DFT results

TASK run on N_Si in the vicinity of the Si₄O₅N₂/Si(001) interface, d_int = 2.1 Å (in Si, from interface #1) (remark: one site in one model; shallow levels aren't counted; includes a wider rearrangement of the stack) finished: energetically favored charge state with E_F at the VBM of silicon = 1 e, stable charge state at the Si CBM = -1 e